cubic Ti₄Co₇Si₆ [Im3̄m] was studied in anisotropic Eliashberg theory in r2SCAN, where its anisotropic Migdal–Eliashberg critical temperature Tc (r²SCAN, SOC-corrected where applicable) equals 0.0 K.
hexagonal V₂GeC [P6₃/mmc] was studied in anisotropic Eliashberg theory in r2SCAN, where its anisotropic Migdal–Eliashberg critical temperature Tc (r²SCAN, SOC-corrected where applicable) equals 3.3 K.
rock-salt ZrN (spin-orbit: if heavy) was studied in anisotropic Eliashberg theory in r2SCAN, where its anisotropic Migdal–Eliashberg critical temperature Tc (r²SCAN, SOC-corrected where applicable) equals 14.3 K.
Sc4ZrN4 [I4/m] was studied in anisotropic Eliashberg theory in r2SCAN, where its anisotropic Migdal–Eliashberg critical temperature Tc (r²SCAN, SOC-corrected where applicable) equals 0.0 K.
Within anisotropic Eliashberg theory in r2SCAN, trigonal TiNi₃Al₂ [P3̄m1] (spin-orbit: if heavy) is found to have an anisotropic Migdal–Eliashberg critical temperature Tc (r²SCAN, SOC-corrected where applicable) of 0.0 K.
orthorhombic MgTi₄N₅ [Immm] was studied in anisotropic Eliashberg theory in r2SCAN, where its anisotropic Migdal–Eliashberg critical temperature Tc (r²SCAN, SOC-corrected where applicable) equals 9.1 K.
Within anisotropic Eliashberg theory in r2SCAN, orthorhombic HoNiC₂ [Amm2] is found to have an anisotropic Migdal–Eliashberg critical temperature Tc (r²SCAN, SOC-corrected where applicable) of 2.5 K.
Within anisotropic Eliashberg theory in r2SCAN, tetragonal Ba₂Zn [I4/mmm] is found to have an anisotropic Migdal–Eliashberg critical temperature Tc (r²SCAN, SOC-corrected where applicable) of 0.8 K.
trigonal Er₃RhZn₂ [P3̄m1] was studied in anisotropic Eliashberg theory in r2SCAN, where its anisotropic Migdal–Eliashberg critical temperature Tc (r²SCAN, SOC-corrected where applicable) equals 0.4 K.
Within anisotropic Eliashberg theory in r2SCAN, Ti8ON3 [P2/m] (spin-orbit: if heavy) is found to have an anisotropic Migdal–Eliashberg critical temperature Tc (r²SCAN, SOC-corrected where applicable) of 0.0 K.
Within anisotropic Eliashberg theory in r2SCAN, orthorhombic Zr₄C₃O [Cmmm] is found to have an anisotropic Migdal–Eliashberg critical temperature Tc (r²SCAN, SOC-corrected where applicable) of 0.7 K.
tetragonal Sc₄RuAl₃ [P4/mmm] was studied in anisotropic Eliashberg theory in r2SCAN, where its anisotropic Migdal–Eliashberg critical temperature Tc (r²SCAN, SOC-corrected where applicable) equals 0.0 K.
rhombohedral ZrNb₃C₄ [R3̄m] was studied in anisotropic Eliashberg theory in r2SCAN, where its anisotropic Migdal–Eliashberg critical temperature Tc (r²SCAN, SOC-corrected where applicable) equals 14.4 K.
MgSc2S3 [P-3m1] was studied in anisotropic Eliashberg theory in r2SCAN, where its anisotropic Migdal–Eliashberg critical temperature Tc (r²SCAN, SOC-corrected where applicable) equals 3.6 K.
Within anisotropic Eliashberg theory in r2SCAN, tetragonal CaIn [I4/mmm] is found to have an anisotropic Migdal–Eliashberg critical temperature Tc (r²SCAN, SOC-corrected where applicable) of 0.0 K.
monoclinic ZrNb₅C₆ [C2/m] was studied in anisotropic Eliashberg theory in r2SCAN, where its anisotropic Migdal–Eliashberg critical temperature Tc (r²SCAN, SOC-corrected where applicable) equals 12.1 K.
Within anisotropic Eliashberg theory in r2SCAN, tetragonal Y₅GaS₄ [I4/m] is found to have an anisotropic Migdal–Eliashberg critical temperature Tc (r²SCAN, SOC-corrected where applicable) of 0.0 K.
tetragonal Cu₅S₄ [I4̄2m] was studied in anisotropic Eliashberg theory in r2SCAN, where its anisotropic Migdal–Eliashberg critical temperature Tc (r²SCAN, SOC-corrected where applicable) equals 0.0 K.
CaRuGe [P4/nmm] was studied in anisotropic Eliashberg theory in r2SCAN, where its anisotropic Migdal–Eliashberg critical temperature Tc (r²SCAN, SOC-corrected where applicable) equals 0.0 K.
orthorhombic Ti₃ON [Imm2] (spin-orbit: if heavy) was studied in anisotropic Eliashberg theory in r2SCAN, where its anisotropic Migdal–Eliashberg critical temperature Tc (r²SCAN, SOC-corrected where applicable) equals 6.7 K.
Within anisotropic Eliashberg theory in r2SCAN, orthorhombic Ba₃ZnGa [Amm2] (spin-orbit: if heavy) is found to have an anisotropic Migdal–Eliashberg critical temperature Tc (r²SCAN, SOC-corrected where applicable) of 0.3 K.
tetragonal MoNi₅Cu₂ [I4/mmm] (spin-orbit: if heavy) was studied in anisotropic Eliashberg theory in r2SCAN, where its anisotropic Migdal–Eliashberg critical temperature Tc (r²SCAN, SOC-corrected where applicable) equals 0.0 K.
trigonal Ba₆Pd₂Ag [P3̄1m] was studied in anisotropic Eliashberg theory in r2SCAN, where its anisotropic Migdal–Eliashberg critical temperature Tc (r²SCAN, SOC-corrected where applicable) equals 0.0 K.
orthorhombic Y₂Rh₃In₅ [Cmc2₁] was studied in anisotropic Eliashberg theory in r2SCAN, where its anisotropic Migdal–Eliashberg critical temperature Tc (r²SCAN, SOC-corrected where applicable) equals 0.8 K.